With at 1064 nm, r2SCAN carried to HSE06's gap by Miller's rule, we obtain for CaBeSiO₄ (space group I4̄) (wavelength: 1064) a max. d_eff (phase-matched, λ = 1064 nm) of 0.00 pm/V, a phase-matched second-harmonic figure of merit d_eff²/n³ at a fundamental wavelength of 1064 nm of 0.00 pm²/V², a powder d_eff (λ = 1064 nm) of 0.74 pm/V and a maximum second-order NLO coefficient d with the second harmonic co-polarized with the 1064 nm pump of 1.02 pm/V.
With at 1064 nm, r2SCAN carried to HSE06's gap by Miller's rule, we obtain for Li₄Sc₂Si₂O₉ (space group P1) (wavelength: 1064) a max. d_eff (phase-matched, λ = 1064 nm) of 1.54 pm/V, a phase-matched second-harmonic figure of merit d_eff²/n³ at a fundamental wavelength of 1064 nm of 0.54 pm²/V², a powder d_eff (λ = 1064 nm) of 1.46 pm/V and a maximum second-order NLO coefficient d with the second harmonic co-polarized with the 1064 nm pump of 2.14 pm/V.
Calculations on Rb₂K(TeO₃)F (space group Cm) (wavelength: 1064) with at 1064 nm, LDA carried to HSE06's gap by Miller's rule yield a max. d_eff (phase-matched, λ = 1064 nm) of 1.42 pm/V, a phase-matched second-harmonic figure of merit d_eff²/n³ at a fundamental wavelength of 1064 nm of 0.472 pm²/V², a powder d_eff (λ = 1064 nm) of 1.44 pm/V and a maximum second-order NLO coefficient d with the second harmonic co-polarized with the 1064 nm pump of 2.01 pm/V.